Simulation summary

Crystal & Space group & Case & Theory & Remark & Substitution energy [eV] \\
\hline
ScTe & P63/mmc & Cl substituting for Te (site 2 of 2), 1 in 16 & PET-MAD-S 1.6 (machine-learned potential) & - & 0.4 \\
Bi$_{2}$Sb$_{2}$STe$_{5}$ & P$\bar{1}$ & tin substitutional on antimony (SnSb), site fraction 1/6 & rev-vdW-DF2 & doubtful: it includes the strain energy of another functional's geometry & -0.1 \\
barium scandium gold telluride BaScAuTe$_{3}$ & Cmcm & selenium substitutional on tellurium (SeTe) (3-fold site), site fraction 1/18 & r2SCAN meta-GGA & - & -0.5 \\
Co-Cu-Al compound CoCuAl$_{4}$ & P3m1 & gallium substitutional on aluminum (GaAl) (next to 9 Al and 3 Cu), site fraction 1/16 & optB88-vdW & doubtful: it includes the strain energy of another functional's geometry & 0.2 \\
Sr-Bi compound Sr$_{5}$Bi$_{3}$ & P6$_{3}$/mcm & germanium substitutional on bismuth (GeBi), site fraction 1/12 & r2SCAN meta-GGA & - & 1.1 \\
zirconium nickel copper silicide Zr$_{2}$NiCu$_{3}$Si$_{4}$ & P$\bar{4}$m2 & silver substitutional on copper (AgCu) (site 1 of 3), site fraction 1/12 & r2SCAN meta-GGA & - & 1.4 \\
yttrium gallium nitride Y$_{7}$Ga$_{3}$N$_{2}$ & P2/m & tin substitutional on gallium (SnGa) (16-fold site), site fraction 1/6 & SG4 & doubtful: it includes the strain energy of another functional's geometry & -0.8 \\
FeAlGe & P42/mmc & Ni substituting for Fe, 1 in 8 & r2SCAN+rVV10 & - & -0.8 \\
K2Li2ZrTe4 & C2 & Y substituting for Zr, 1 in 4 & MACE-MPA-0 (machine-learned potential) & - & -0.2 \\
GaAl4NAs4 & Cm & Si substituting for As (site 1 of 4), 1 in 20 & HSE06 hybrid DFT & doubtful: it includes the strain energy of another functional's geometry & 2.3 \\
3R β-CuCNS & R3m & selenium substitutional on nitrogen (SeN), site fraction 1/13 & DFT (PBEsol) & - & 3.2 \\
K$_{2}$CN$_{2}$ & C2/m & barium substitutional on potassium (BaK), site fraction 1/14 & r2SCAN meta-GGA & - & 1.0 \\
AlIn$_{3}$N$_{3}$P & P3m1 & carbon substitutional on nitrogen (CN) (next to 1 Al), site fraction 1/12 & SevenNet-0 (machine-learned potential) & - & 2.6 \\
Nb-Rh compound NbRh & P4/mmm & lead substitutional on niobium (PbNb), site fraction 1/16 & PET-OMat-S (machine-learned potential) & - & 1.0 \\
lanthanum copper oxide LaCu$_{7}$O$_{12}$ & Im$\bar{3}$ & zinc substitutional on copper (ZnCu) (6-fold site), site fraction 1/14 & optPBE-vdW & doubtful: it includes the strain energy of another functional's geometry & -1.1 \\
calcium silver tantalum sulfide CaAgTaS$_{4}$ & Cmcm & antimony substitutional on calcium (SbCa), site fraction 1/4 & r2SCAN meta-GGA & - & 5.6 \\
Ba-Ga-Sn compound Ba$_{5}$Ga$_{5}$Sn & P$\bar{6}$m2 & yttrium substitutional on barium (YBa) (14-fold site), site fraction 1/15 & DFT (PBEsol) & - & 0.2 \\
TlIn4I5 & C2/m & Hg substituting for In (site 2 of 2), 1 in 12 & PET-OMat-S (machine-learned potential) & - & 0.7 \\
B2 AlRu & Pm$\bar{3}$m & lithium substitutional on aluminum (LiAl), site fraction 1/16 & MS-B86bl & doubtful: it includes the strain energy of another functional's geometry & 2.8 \\
HgK$_{2}$SiTe$_{4}$ & I$\bar{4}$2m & indium substitutional on mercury (InHg), site fraction 1/4 & r2SCAN meta-GGA & - & -0.1 \\
scandium cobalt iron silicide ScCoFeSi$_{2}$ & I$\bar{4}$m2 & manganese substitutional on iron (MnFe), site fraction 1/5 & DFT-LDA & doubtful: it includes the strain energy of another functional's geometry & 0.9 \\
TiZrSi$_{2}$O$_{8}$ & Cm & hafnium substitutional on titanium (HfTi), site fraction 1/4 & r2SCAN meta-GGA & doubtful & -1.4 \\
Mg-Hf-Ir compound MgHf$_{5}$Ir$_{6}$ & C2/m & platinum substitutional on iridium (PtIr) (next to 6 Hf, 4 Ir and 2 Mg), site fraction 1/12 & HSE06 hybrid DFT & - & 0.2 \\
Ga3AlPSb3 & Amm2 & Ge substituting for Sb (next to 4 Ga), 1 in 12 & BLYP+D3 & doubtful: it includes the strain energy of another functional's geometry & 0.4 \\